Simulation summary

Ag2Br6Th (space group P-31m) / MACE-MPA-0+D3(BJ) (machine-learned potential) / bulk modulus K: 18 GPa
PbPd7 (space group I4/mmm) / hybrid DFT (HSE06) / bulk modulus K: 158 GPa
CoGa (space group R-3m) / DFT (PBEsol) / bulk modulus K: 202 GPa
AgIn4Pd2Sr (space group Immm) / PET-OMat-S (machine-learned potential) / bulk modulus K: 60 GPa